| Compound | Symmetry | Case | Functional | Remark | Electron affinity [eV] | measured |
|---|---|---|---|---|---|---|
| BaSm2CoO5(011) slab | Immm | outermost layer a half-occupied layer of Ba, subsurface O, from the bulk band edges | r²SCAN+U | 4f levels left out | 0.52 | - |
| Ag2Ga2Te3Se(110) slab | C2 | outermost layer Te, subsurface Ga, Te and Ga, from the bulk band edges | DFT-HSE06 | - | 4.23 | - |
| SiC(10-12) slab | P6_3mc | outermost layer C, subsurface Si (out of SiC), C, C, a half-occupied layer of Si, Si (out of SiC), SiC (out of SiC2), C, C, 2 Si, Si (out of SiC), 2 C, C, Si, 2 Si (out of Si2C) and SiC, from the bulk band edges | DFT-HSE06 | - | 3.61 | SiC (6H, P63mc): electron affinity 3.3 eV |
| Ga4Sb3As | I-42m | (110) surface, ending in Ga over 2 Sb, from the bulk band edges | r²SCAN+rVV10 | - | 4.26 | - |
| Ba2V2O7(100) slab | P-1 | outermost layer a half-occupied layer of O, subsurface O, from the bulk band edges | DFT-r2SCAN | - | 3.44 | - |
| NaSbF6(100) slab | Fm-3m | outermost layer F, subsurface NaSbF4, from the bulk band edges | DFT-r2SCAN | - | 4.31 | - |
| Ba(ClO4)2·3H2O | P63/m | (0001) surface, ending in O3H6 over O, from the bulk band edges | DFT-HSE06 | - | 0.86 | - |
| MgNb2O4(010) slab | Pbcm | outermost layer a half-occupied layer of Mg, subsurface 2 O, from the bulk band edges | DFT-r2SCAN | - | 1.41 | - |
| MgFeSi2O6(001) slab | C2/c | outermost layer O, subsurface O, O and Si, from the bulk band edges | r²SCAN+U | - | 2.21 | - |
| Zn2Sn2Sb3P(100) slab | C2 | outermost layer a half-occupied layer of Sb, subsurface ZnSn, from the bulk band edges | DFT-HSE06 | - | 4.20 | - |
| RbVO3(100) slab | Pbcm | outermost layer Rb, subsurface O, from the bulk band edges | DFT-HSE06 | - | 1.49 | - |
| Cu2HgSiTeS3(11-1) slab | Cm | outermost layer a half-occupied layer of Hg, subsurface S, from the bulk band edges | DFT-r2SCAN | - | 4.30 | - |
| In2TeSe4(100) slab | I4/m | outermost layer Se, subsurface Se and In2Te, from the bulk band edges | r²SCAN+rVV10 | - | 4.69 | - |
| Ag3InGa2Se6(105) slab | I-4 | outermost layer Se, subsurface Ga, Se and InSe, from the bulk band edges | r²SCAN+rVV10 | - | 4.99 | - |
| LiCa2C3H(201) slab | P4/mbm | outermost layer a half-occupied layer of H, subsurface C, from the bulk band edges | DFT-r2SCAN | - | 1.84 | - |
| Nd3CuGeS7(10-10) slab | P6_3 | outermost layer S, subsurface S and Nd, from the bulk band edges | DFT-HSE06 | 4f levels left out | 3.60 | - |
| GeSiO4 | P3121 | (01-11) surface, ending in half a plane of GeO2 over GeO2 and Si, from the bulk band edges | DFT-HSE06 | - | 2.64 | - |
| AgSnF5 | C2/c | (10-2) surface, ending in F over AgSnF3, from the bulk band edges | DFT-HSE06 | - | 4.49 | - |
| double perovskite La2ZnTiO6(10-1) slab | - | outermost layer O, subsurface O and O, from the bulk band edges | DFT-HSE06 | - | 1.91 | - |
| Ca3Mg2Cu2As4(10-12) slab | P-3m1 | outermost layer a half-occupied layer of Ca, subsurface Cu, from the bulk band edges | DFT-HSE06 | - | 2.03 | - |
| Al2Ge2O7 | C2/c | (11-1) surface, ending in 2 O over AlO, from the bulk band edges | DFT-r2SCAN | - | 3.71 | - |
| AgInSeS(101) slab | I2_12_12_1 | outermost layer Ag, subsurface S, from the bulk band edges | DFT-HSE06 | - | 4.86 | - |
| Hg3ZnS4(100) slab | P-43m | outermost layer a half-occupied layer of Hg, subsurface 2 S, from the bulk band edges | DFT-HSE06 | - | 4.93 | - |
| baryte (BaSO4) | - | (001) slab, outermost layer O, subsurface O and Ba, from the bulk band edges | DFT-HSE06 | - | -0.01 | - |
| LiNO3·3H2O(110) slab | Cmcm | outermost layer H, subsurface OH, from the bulk band edges | r²SCAN+rVV10 | - | 2.73 | - |
| Ca2MnO4 | I4/mmm | (101) surface, ending in half a plane of O over Ca, from the bulk band edges | r²SCAN+U | - | 3.73 | - |
| Rb2LiLa(BO3)2(001) slab | P2_1/c | outermost layer BO, subsurface Rb, from the bulk band edges | DFT-HSE06 | - | -0.31 | - |
| H-LaBO3(001) slab | P2_1/m | outermost layer 2 O, subsurface La, from the bulk band edges | DFT-HSE06 | - | 0.26 | - |
| Sr3PdIrO6(110) slab | C2/c | outermost layer Pd, subsurface O, from the bulk band edges | DFT-r2SCAN | - | 3.59 | - |
| SrAl4O7(110) slab | C2/c | outermost layer AlO, subsurface O, from the bulk band edges | DFT-r2SCAN | - | 1.52 | - |
| BiInO3(11-1) slab | C2/c | outermost layer O, subsurface BiO2, from the bulk band edges | DFT-HSE06 | - | 3.36 | - |
| Al2(SeO4)3(0001) slab | R-3 | outermost layer Al, subsurface 3 O and 3 O, from the bulk band edges | DFT-HSE06 | - | 4.71 | - |